Calculated properties

Compound; System; Functional; Remark; Result
H-covered 4H-SiC(11-20); reaction AlCH3(g) + H* → AlH(CH3)* (insertion in a surface bond) at a surface Si atom, 1.07 nm² cell; r2SCAN+rVV10; not checked against measurements; "binding energy of the reactant to the surface (negative if bound) -0.44 eV; reaction energy relative to the separated reactants -1.29 eV"
stepped Si(001)-(2×1) with rebonded SB steps, H-terminated except at the reaction site; reaction In(CH3)3(g) → In(CH3)2* + CH3* (dissociative adsorption) at two neighbouring rebonded atoms at a step's foot (bare Si and bare Si), in-plane supercell area 4.73 nm²; rev-vdW-DF2//r2SCAN+rVV10; not checked against measurements; "E_ads of the unreacted molecule (negative = bound) -0.82 eV; reaction energy relative to the separated reactants -3.22 eV"
α-cristobalite SiO2(101) with 4.9 single silanols per nm²; "reaction Ga-O-H* + ZrCl4 → Ga-O-ZrCl3* + HCl (next cycle's ligand exchange; following O-H* + GaMe3 → O-GaMe2* + CH4 and then O-GaMe2* + H2O → O-GaMe(OH)* + CH4 and then O-GaMe(OH)* + H2O → O-Ga(OH)2* + CH4; the grafted Ga is bonded to one O and one OH of the surface), 1.63 nm² cell"; rev-vdW-DF2//r2SCAN+rVV10; "not checked against measurements; the starting surface has a lower form"; "binding energy of the reactant to the surface (negative if bound) -1.50 eV; energy of the separated products relative to the separated reactants -0.34 eV; reaction energy ΔE at the best site sampled, with reactants and products at infinite separation -0.52 eV; ΔE_rxn from separated reactants to products still adsorbed on the surface -0.61 eV; desorption energy of the gas-phase product 0.28 eV"
H-covered Ge(111) with one adatom bound to each topmost Ge; etch step (*Ge)SiCl3 + H2O(g) → *GeH + SiCl3(OH)(g) (H2O breaking the last Si-Ge back bond), A_cell = 1.25 nm²; r2SCAN+rVV10; not checked against measurements; "adsorption energy ΔE_ads of the unreacted species (more negative = more strongly bound) -0.22 eV; energy of the separated products relative to the separated reactants -0.49 eV; E(adsorbed products) − E(separated reactants) -0.80 eV; desorption energy of the gas-phase product 0.30 eV"
clean (110)-oriented GaAs surface; "reaction H2S(g) → SH* + H* (dissociative adsorption; SH goes to the Ga atom and H to the As atom) at two bonded surface atoms (bare Ga and bare As), in-plane supercell area 1.35 nm²"; rev-vdW-DF2//r2SCAN+rVV10; not checked against measurements; "E_ads of the unreacted molecule (negative = bound) -0.74 eV; reaction energy relative to the separated reactants -0.77 eV"
amorphous Al2O3 with 7.2 F/nm²; ligand transfer F* + GeCl4 → Cl* + GeFCl3, which hands Cl to a top Al atom (originally bonded to 2 O and 2 F), 1.11 nm² slab cell; r2SCAN+rVV10; "not checked against measurements; one patch of a glass that a learned potential made; the surface is metastable, as it has a lower form"; "adsorption energy E_ads prior to reaction, with negative values for exothermic adsorption -0.60 eV; net reaction energy including product desorption, relative to the separated reactants 0.31 eV; reaction energy to the adsorbed products, referenced to the separated reactants, excluding desorption -0.07 eV; product desorption energy 0.38 eV"
bare GaP(110); etch step CF3I(g) → CF2 (on 1 Ga) + F (on 1 Ga) + I (on 1 P) (CF3I breaking its C-I bond), 1.25 nm² cell; RPBE//r2SCAN+rVV10; not checked against measurements; "adsorption energy E_ads prior to reaction, with negative values for exothermic adsorption 0.04 eV; reaction energy from the separated reactants to the product 0.46 eV"
(01-12) facet of InF3; ligand transfer F* + AlCl2(CH3) → Cl* + AlFCl(CH3), which hands Cl to a top In atom (originally bonded to 6 F), 1.17 nm² slab cell; HSE06-D3(BJ)//r2SCAN+rVV10; not checked against measurements; adsorption energy E_ads prior to reaction, with negative values for exothermic adsorption -2.33 eV
clean Co(0001); reaction Cu(acac)2 → Cu(acac)* + acac* (dissociative adsorption), in-plane supercell area 0.84 nm²; rev-vdW-DF2//r2SCAN+rVV10; "not checked against measurements; a bond of the adsorbed molecule has already changed"; E_ads of the unreacted molecule (negative = bound) -2.13 eV
β-Si3N4(0001), surface coverage 6.0 NH2 nm⁻² and 6.0 NH nm⁻²; reaction Cr(CO)6 → Cr(CO)5* + CO (neutral ligand's displacement), in-plane supercell area 1.50 nm²; rev-vdW-DF2//r2SCAN+rVV10; not checked against measurements; "E_ads of the unreacted molecule (negative = bound) -0.33 eV; overall reaction energy, from separated reactants to separated products 0.40 eV; reaction energy to the adsorbed product state, referenced to the separated reactants, before desorption 0.36 eV; desorption energy of the gaseous product 0.04 eV"
hydroxylated rutile SnO2(110), with 4.7 terminal OH and 4.7 bridging OH per nm²; "reaction O-Sn(OMe)3* + H2O → O-Sn(OH)(OMe)2* + MeOH (co-reactant's ligand exchange; following O-H* + Sn(OMe)4 → O-Sn(OMe)3* + MeOH; the grafted Sn is bonded to one O and one OH of the surface), A_cell = 1.29 nm²"; RPBE//r2SCAN+rVV10; "not checked against measurements; sensitive to the slab's thickness; the starting surface has a lower form"; "binding energy of the reactant to the surface (negative if bound) -0.29 eV; energy of the separated products relative to the separated reactants -0.15 eV; reaction energy ΔE at the best site sampled, with reactants and products at infinite separation -0.18 eV; ΔE_rxn from separated reactants to products still adsorbed on the surface -0.02 eV; desorption energy of the gas-phase product -0.13 eV"
In0.5Ga0.5As(110) (clean surface); "etch step *GaF + HF(g) → *GaF-F + H (on 1 As) (HF splitting its H-F bond; once the site has reacted with 1 HF), A_cell = 1.46 nm²"; r2SCAN+rVV10; "not checked against measurements; the alloy is an ordered stand-in"; "adsorption energy ΔE_ads of the unreacted species (more negative = more strongly bound) -1.11 eV; reaction energy from separated reactants to product -0.30 eV"
(100) facet of HfF4; ligand transfer F* + BF2Cl → Cl* + BF3, which hands Cl to a top Hf atom (originally bonded to 6 F), 1.52 nm² slab cell; RPBE//r2SCAN+rVV10; not checked against measurements; "adsorption energy E_ads prior to reaction, with negative values for exothermic adsorption 0.67 eV; net reaction energy including product desorption, relative to the separated reactants -0.20 eV; reaction energy to the adsorbed products, referenced to the separated reactants, excluding desorption 0.43 eV; product desorption energy -0.63 eV"
bare anatase TiO2(101); etch step SF4(g) → F (on 1 Ti) + SF3 (on 1 O) (SF4 breaking its S-F bond), 1.16 nm² cell; r2SCAN+rVV10; "not checked against measurements; the adsorbed state has already changed a bond"; adsorption energy ΔE_ads of the unreacted species (more negative = more strongly bound) -1.14 eV
fluorinated bixbyite In2O3(111), with 3.4 F per nm²; ligand transfer F* + SiHCl(CH3)2 → Cl* + SiHF(CH3)2, which hands Cl to a top In atom (originally bonded to 3 O and 3 F), 1.78 nm² cell; r2SCAN+rVV10; "not checked against measurements; the reagent may bind far more strongly at the surface's O"; adsorption energy E_ads prior to reaction, with negative values for exothermic adsorption -0.51 eV
otherwise uncovered (110) surface of AlSb; "reaction H2(g) + Cl* → H* + HCl(g) (exchange with a surface group; the molecule's H atom bonds to the surface group's Cl atom, and the rest of the molecule stays on the surface) at a surface Al atom, H on an adjacent Sb, 1.61 nm² surface cell"; ωB97M-V//r2SCAN+rVV10; "not checked against measurements; that state lies past the path's highest saddle"; E_ads of the unreacted molecule (negative = bound) -0.16 eV